When a Fe-for-Zr substitution in AlB2-type zirconium diboride (sublattice concentration 1/8) is calculated with AM05 (remark: doubtful: it includes the strain energy of another functional's geometry), the substitution energy is 4.22 eV.
We ran MACE-MPA-0 (machine-learned potential) on the (100) surface of SrVCoP$_2$ (space group I$\bar{4}$m2, No. 119) (d$_{slab}$ = 3.8 Å) and found that its surface energy γ is 1.17 J/m2.
We ran r²SCAN+D3(BJ) on I substituting for Se (site 1 of 4) in TaSe2 (space group P-6m2) (1 in 24) and found that its unit-cell edge length a is 3.456 Å, its c lattice constant is 25.83 Å, its average distance from the impurity site to the 3 nearest atoms is 2.827 Å and its ΔV$_{atom}$/V$_{atom}$ is 1.096 %.
We ran DFT (PBEsol) on the (10$\bar{1}$0) surface of ScRu$_3$Sn$_2$ (space group P$\bar{3}$m1, No. 164) (d$_{slab}$ = 3.9 Å) and found that its surface energy γ is 2.04 J/m2.
We ran TM on a Bi-for-Sb substitution in HgSb$_2$ (space group P$\bar{3}$m1, No. 164) (8.33% Bi doping) and found that its density of electronic states g(E) within roughly 0.4 eV on either side of the Fermi level is 0.351 states/eV per atom.
We ran HSE12 on the (100) surface of Hf4ZrC2N3 (space group C2/m) (18.6 Å film) and found that its calculated electronic band gap is 0.00 eV.
We ran r²SCAN+rVV10+SOC on the (110) surface of ordered In$_{0.5}$Ga$_{0.5}$As$_{0.5}$Sb$_{0.5}$ (space group P222$_1$, No. 17) (d$_{slab}$ = 13.0 Å) (remark: doubtful: it includes the strain energy of another functional's geometry) and found that its surface energy γ is 0.60 J/m2.
When Fe3Ge (space group Fm-3m) is calculated with PBEsol+DMFT, the largest paramagnetic-state d-shell local moment at long times is 2.405 Bohr magnetons and the instantaneous d-shell moment (maximum over sites) is 2.647 Bohr magnetons.